Within r²SCAN, interstitial H in non-crystalline Sn-Zn oxide of metal ratio Sn:Zn = 1:2 (EF = E_CBM, μ = ½E(H2)) (remark: a learned potential made the glass; not checked against measurements) is found to have a standard deviation over samples of the formation energy at the most stable site (charge +1) of 0.08 eV and a standard deviation over samples of the formation energy at the most stable site (charge -1, counting only the hydride at -1) of 0.22 eV. an O vacancy in amorphous In-Zn oxide (In:Zn = 1:3) (Fermi level at the conduction band minimum, against ½O2) was studied in HSE (remark: a learned potential made the glass; not checked against measurements), where its standard deviation over samples of the formation energy at the most stable site (charge +2) equals 0.31 eV.